Simulation summary

compound	system	functional	remark	result
methylated amorphous SiO2 with 2.8 Si-CH3/nm² and 1.4 OH/nm² (model of SiOCH)	bis(N,N'-diisopropylacetamidinato)manganese adsorbed on a full inhibitor layer of (dimethylamino)trimethylsilane (bound by SiMe3(NMe2) + H* → SiC3H9* + C2H7N; 0.7 per nm²), 1.45 nm² periodic slab, gas held at 10 Pa	transition-state theory on rev-vdW-DF2//r2SCAN+rVV10	not checked against measurements; one patch of a glass that a learned potential made; the slab may have a lower form; with estimated vibrations	log10 of the equilibrium fractional coverage by the intact molecule, ignoring reactions (250 °C) -8.2
clean Pt(111)	reaction Ru(tmm)(CO)3 → Ru(tmm)(CO)2* + CO* (Ru(tmm)(CO)3 = tricarbonyl(trimethylenemethane)ruthenium) at a full inhibitor layer of 3-hexyne (bound by hexyne → C6H9* + ½ H2; 3.0 per nm²), supercell area of 1.67 nm²	rev-vdW-DF2//r2SCAN+rVV10	not checked against measurements; a surface atom is drawn up, over an unknown barrier; the inhibitors move aside, over an unknown barrier	reaction energy (from the separated reactants to the adsorbed products) 1.41 eV
amorphous MoO3, OH coverage 4.1 nm⁻² (native MoOx model)	reaction O-H* + HfCl4 → O-HfCl3* + HCl at a full inhibitor layer of pyridine (bound by pyridine → C5H4N* + H*; 2.0 per nm²), supercell area of 1.46 nm²	rev-vdW-DF2//r2SCAN+rVV10	not checked against measurements; a structure isn't fully relaxed; one patch of a glass that a learned potential made	reaction energy (from the separated reactants to the adsorbed products) -1.40 eV
amorphous HfO2 surface with an OH density of 6.7 nm⁻²	reaction [C7H5O2]* + Hf(NMe2)4 → NMe2* + [C7H5O2]Hf(NMe2)3* (Hf(NMe2)4 = tetrakis(dimethylamido)hafnium) at a full inhibitor layer of benzoic acid (bound by PhCOOH + OH* → C7H5O2* + H2O; 5.0 per nm²), less one molecule per cell,, 1.19 nm² periodic slab, gas held at 10 Pa	transition-state theory on HSE06-D3(BJ)//r2SCAN+rVV10	not checked against measurements; from a constrained structure, not a true saddle; one patch of a glass that a learned potential made; the final products' energy is unknown; with estimated vibrations	log10 of the net rate per site in s⁻¹, ignoring competing reactions (150 °C) -47.5; log10 of the net rate per site in s⁻¹, ignoring competing reactions (250 °C) -39.9; log10 of the net rate per site in s⁻¹, ignoring competing reactions (350 °C) -34.7
bare Ru(0001)	tricarbonyl(trimethylenemethane)ruthenium adsorbed on a full inhibitor layer of 1,2-ethanedithiol (bound by ethanedithiol → C2H5S2* + ½ H2; 3.2 per nm²), 1.57 nm² cell	transition-state theory on optB88-vdW//r2SCAN+rVV10	not checked against measurements; with estimated vibrations	log10 of the rate constant of molecular desorption in s⁻¹ (150 °C) 12.7
w-CoO(0001) with a bridging OH density of 5.7 × 10¹⁴ cm⁻² (Co native oxide model)	reaction [C2H5O]* + Ru(tmm)(CO)3 → [C2H5O]Ru(tmm)(CO)2* + CO (Ru(tmm)(CO)3 = tricarbonyl(trimethylenemethane)ruthenium) at a full inhibitor layer of ethanol (bound by EtOH + OH* → C2H5O* + H2O; 5.7 per nm²), supercell area of 1.40 nm²	optB88-vdW//r2SCAN+rVV10	not checked against measurements; from a constrained structure, not a true saddle; this method nearly closes the oxide's gap	transition-state energy (relative to the separated reactants) 4.01 eV; activation barrier (from the adsorbed state) 4.50 eV
clean W(110)	reaction Hf(NMe2)4 → Hf(NMe2)3* + NMe2* (Hf(NMe2)4 = tetrakis(dimethylamido)hafnium) at a full inhibitor layer of 1-hexene (bound by BuCHCH2 → C6H11* + ½ H2; 3.4 per nm²), less one molecule per cell,, 1.48 nm² periodic slab, gas held at 10 Pa	transition-state theory on rev-vdW-DF2//r2SCAN+rVV10	not checked against measurements; with estimated vibrations	log10 of the rate constant of the reaction from the adsorbed state in s⁻¹ (250 °C) -9.6
TiN(111) terminated by a full O overlayer where the next N plane would sit, with one H per three O	reaction O-H* + Hf(MeCp)2Me2 → O-Hf(MeCp)Me2* + MeCpH (Hf(MeCp)2Me2 = dimethylbis(methylcyclopentadienyl)hafnium), supercell area of 1.62 nm²	optB88-vdW//r2SCAN+rVV10	not checked against measurements	reaction energy (from the separated reactants to the separated products) -1.00 eV
clean Cu(111)	reaction Ru(EtCp)2 → C14H17Ru* + H* (by C-H scission; Ru(EtCp)2 = bis(ethylcyclopentadienyl)ruthenium) at a full inhibitor layer of butyl(dimethylamino)dimethylsilane (bound by SiMe2(nBu)(NMe2) → SiC8H20N* + ½ H2; 1.3 per nm²), less one molecule per cell,, supercell area of 1.48 nm²	optB88-vdW//r2SCAN+rVV10	not checked against measurements; an unconfirmed saddle; the inhibitors move aside, over an unknown barrier	transition-state energy (relative to the separated reactants) 0.50 eV; activation barrier (from the adsorbed state) 1.74 eV; shift of the transition-state energy by the inhibitor (inhibited less uninhibited surface, each at its best site) 0.33 eV
a-Si3N4 with an areal density of 4.3 per nm² for NH2 and 4.3 per nm² for NH	tetrakis(dimethylamido)hafnium adsorbed on a full inhibitor layer of benzoic acid (bound by PhCOOH + NH2* → C7H5O2* + NH3; 4.3 per nm²), less one molecule per cell,, supercell area of 1.16 nm²	optB88-vdW//r2SCAN+rVV10	not checked against measurements; one patch of a glass that a learned potential made; the slab has a lower form	molecular adsorption energy (negative if bound) -1.00 eV
amorphous Al2O3 surface with an OH density of 7.2 nm⁻²	MoCl5 adsorbed on a full inhibitor layer of octylphosphonic acid (bound by OctPO3H2 → OctPO3H2*; 4.5 per nm²), 1.11 nm² periodic slab, gas held at 10 Pa	transition-state theory on rev-vdW-DF2//r2SCAN+rVV10	not checked against measurements; one patch of a glass that a learned potential made; the reference layer relaxed to a lower form; the slab has a lower form; with estimated vibrations	log10 of the equilibrium fractional coverage by the intact molecule, ignoring reactions (400 °C) -10.8
clean Ir(111)	reaction Hf(NMe2)4 → C8H23HfN4* + H* (by C-H scission; Hf(NMe2)4 = tetrakis(dimethylamido)hafnium) at a full inhibitor layer of (dimethylamino)trimethylsilane (bound by SiMe3(NMe2) → SiC5H14N* + ½ H2; 1.9 per nm²), supercell area of 1.59 nm²	rev-vdW-DF2//r2SCAN+rVV10	not checked against measurements	transition-state energy (relative to the separated reactants) 0.55 eV; activation barrier (from the adsorbed state) 1.27 eV; shift of the transition-state energy by the inhibitor (inhibited less uninhibited surface, each at its best site) 3.13 eV; reaction energy (from the separated reactants to the adsorbed products) 0.10 eV
model ruthenium native oxide, disordered RuO2 on Ru(0001), OH density 3.8 per nm²	reaction O-H* + Ru(EtCp)2 → O-Ru(EtCp)* + EtCpH (Ru(EtCp)2 = bis(ethylcyclopentadienyl)ruthenium) at a full inhibitor layer of bis(dimethylamino)dimethylsilane (bound by SiMe2(NMe2)2 + H* → SiC4H12N* + C2H7N; 1.9 per nm²), supercell area of 1.57 nm²	r2SCAN+rVV10	a spectator ligand has slipped on or left its metal; one patch of a glass that a learned potential made	reacting H-C distance at the transition state 1.28 Å; reacting Ru-O distance at the transition state 2.03 Å; reacting O-H distance at the transition state 1.47 Å; reacting Ru-C distance at the transition state (shortest of 5) 2.15 Å; reacting Ru-C distance at the transition state (longest of 5) 2.38 Å
H-covered Si0.5Ge0.5(100)-(2×1) in which both atoms of every dimer carry one H each	reaction Si-H* + B2H6 → Si-B2H5* + H2, 1.22 nm² periodic slab, gas held at 10 Pa	transition-state theory on r2SCAN+rVV10	this method missed its lab check on sticking probabilities; an approximate top, which may be no true saddle; one random arrangement of the alloy; with estimated vibrations	log10 of the prefactor of the reaction from the adsorbed state in s⁻¹ (250 °C) 12.1; log10 of the rate constant of the reaction from the adsorbed state in s⁻¹ (250 °C) -2.9
clean NiSi(010) (Pnma setting, b the shortest axis)	MoO2Cl2 adsorbed on a full inhibitor layer of aniline (bound by aniline → C6H6N* + H*; 2.7 per nm²), supercell area of 1.13 nm²	transition-state theory on r2SCAN+rVV10	not checked against measurements; the slab has a lower form; with estimated vibrations	Arrhenius activation energy of molecular desorption (400 °C) 3.02 eV; log10 of the prefactor of molecular desorption in s⁻¹ (400 °C) 18.2; log10 of the rate constant of molecular desorption in s⁻¹ (250 °C) -10.9; log10 of the rate constant of molecular desorption in s⁻¹ (400 °C) -4.4; log10 of the rate constant of molecular desorption in s⁻¹ (550 °C) -0.3